Calculated properties

## ordered AlAs0.75P0.25 [Cm]
DFT-PBEsol results
ΔHf: -0.46 eV per atom

## AlIn3P2AsSb [Pmm2]
PET-OMat-S (machine-learned potential) results
ΔHf: -0.23 eV per atom